First-principles data

Task: estimate the r2SCAN result for MnCuLaSe3 in P21/m, monoclinic.
Answer: ⟨V_Bader⟩(La) 21.8 Å3, ⟨V_Bader⟩(Cu) 13.0 Å3, ⟨V_Bader⟩(Mn) 12.6 Å3 and ⟨V_Bader⟩(Se) 29.7 Å3

Q: What does r2SCAN+SOC give for lithium orthovanadate in Pmn21, orthorhombic?
A: The energy separation of the spin-split valence bands is 0.00 meV and the SOC-induced conduction-band spin splitting is 0.00 meV.

Q: What does r2SCAN+rVV10 give for CuEuRb2Cl6 in I4/mmm, tetragonal?
A: The net magnetization is 0.25 T and the degree of spin polarisation at the Fermi energy is 100 %.

Task: estimate the r2SCAN result for Ti2Mo in C2/m.
Answer: elastic stiffness C46 -11.2 GPa

Q: What does r2SCAN give for Ti8CuBi2 in C2/m?
A: The absolute value of eQV_zz/h at the bismuth nucleus is 85.4 MHz and the Bi NQR frequency ν_NQR (highest line) is 14.0 MHz.

Task: estimate the r2SCAN result for V4PdS8 in P63/mmc, hexagonal.
Answer: magnetization M 0.00 μ_B/atom

Q: What does r2SCAN+U+rVV10 give for MoAgCsBr6 in C2, monoclinic?
A: The m*h,b is 4.1 m₀ and the hole eff. mass (3° from bc-plane normal) is 15 m₀.

Task: estimate the r2SCAN+rVV10 result for LiCsCl2 in P4/nmm, tetragonal.
Answer: 5p orbital population per Cs atom (occupied states) 6.0, normalized first moment of the occupied Cs 5p projected density of states about the VBM -5.94 eV, 3p orbital population per Cl atom (occupied states) 5.8 and normalized first moment of the occupied Cl 3p projected density of states about the VBM -0.93 eV

Q: What does r2SCAN+U give for FeV2O6 in P42nm?
A: The 3d orbital population per Fe atom (occupied states) is 5.6, the normalized first moment of the occupied Fe 3d projected density of states about the VBM is -6.25 eV, the 3d orbital population per V atom (occupied states) is 2.8, the normalized first moment of the occupied V 3d projected density of states about the VBM is -3.91 eV, the 2p orbital population per O atom (occupied states) is 4.9 and the normalized first moment of the occupied O 2p projected density of states about the VBM is -3.52 eV.

Task: estimate the r2SCAN+rVV10 result for C10H18FN7STe in P-1.
Answer: ⟨V_Bader⟩(C) 9.2 Å3, ⟨V_Bader⟩(H) 6.2 Å3, ⟨V_Bader⟩(N) 16.0 Å3, ⟨V_Bader⟩(Te) 29.6 Å3, ⟨V_Bader⟩(S) 13.7 Å3 and ⟨V_Bader⟩(F) 17.2 Å3

Q: What does r2SCAN give for LiScC in F-43m?
A: The energy separation between the two highest valence bands is 0.00 eV.

Task: estimate the r2SCAN result for Zr2V3Co in R-3m.
Answer: 4d orbital population per Zr atom (occupied states) 3.2, occupied Zr 4d band centre relative to EF -1.59 eV, 3d orbital population per V atom (occupied states) 3.9, occupied V 3d band centre relative to EF -1.37 eV, 3d orbital population per Co atom (occupied states) 7.8 and occupied Co 3d band centre relative to EF -2.07 eV

Task: estimate the r2SCAN+rVV10 shifted to the HSE06 gap result for Cs3SbS3 in P213, cubic.
Answer: direct absorption edge (α = 10 μm⁻¹) 3.60 eV, direct absorption coefficient at 589 nm 0.00 per μm and ideal solar conversion efficiency of a 0.5 micron thick PV cell without phonon-assisted absorption 0.9 %

Task: estimate the r2SCAN result for LaCo4Ge4 in I4/m.
Answer: mean atomic volume 15.6 Å3/atom

Q: What does r2SCAN give for Cu5As in Cmmm?
A: The ωp is 6.62 eV, the Fermi velocity vF (rms) is 8.32 ×10⁵ m/s, the resistivity–mean free path product (ρλ) is 9.72 ×10⁻¹⁶ Ω m², the minimum unscreened plasma frequency is 6.10 eV, the plasma frequency along the direction where it is highest is 7.11 eV and the ρ0λ along the best axis is 8.64 ×10⁻¹⁶ Ω m².

Task: estimate the r2SCAN shifted to the HSE06 gap result for InSO5H in C2/c, monoclinic.
Answer: index of refraction at 589 nm along a principal axis tilted 28° from a 1.64, principal index of refraction at λ = 589 nm with vibration direction 58° from c 1.65 and b-axis refractive index at 589 nm 1.66

Task: estimate the r2SCAN result for LaRu4P12 in Im-3.
Answer: ωp 1.55 eV, Fermi velocity vF (rms) 2.12 ×10⁵ m/s and resistivity–mean free path product (ρλ) 50.9 ×10⁻¹⁶ Ω m²

Task: estimate the r2SCAN+rVV10 result for CrAgSrTe3 in P21/m, monoclinic.
Answer: ΔEf -0.84 eV per atom

Q: What does r2SCAN+U give for MoNpNa2O6 in P21/c, monoclinic?
A: The distance to the convex hull is 177 meV/atom and the mass density is 6.31 g/cm^3.

Task: estimate the r2SCAN+SOC result for NaAsF4 in P21/c.
Answer: r2SCAN-calculated gap including spin-orbit effects 5.65 eV

Task: estimate the r2SCAN+SOC result for Bi3SBr7 in P3m1, trigonal.
Answer: energy separation of the spin-split valence bands 35 meV, SOC-induced conduction-band spin splitting 32 meV and conduction-band spin-splitting coefficient α 0.51 eV Å

Q: What does r2SCAN give for the 193Ir Mössbauer spectrum of IrRhO4 in Cmmm, orthorhombic?
A: The δIS (Ir, rel. to Ir metal) is -0.42 mm/s.

Task: estimate the r2SCAN+U result for Ti2VO5 in C2/c.
Answer: K0 189 GPa

Task: estimate the r2SCAN result for PdNiNbTa in P4mm, tetragonal.
Answer: ⟨V_Bader⟩(Ta) 15.5 Å3, ⟨V_Bader⟩(Nb) 15.1 Å3, ⟨V_Bader⟩(Ni) 13.5 Å3 and ⟨V_Bader⟩(Pd) 17.6 Å3